With r2SCAN meta-GGA, we obtain for the (11-20) surface of YHg3 in P63/mmc (remark: perhaps lowered by a distortion) a surface energy γ of 0.7 J/m^2.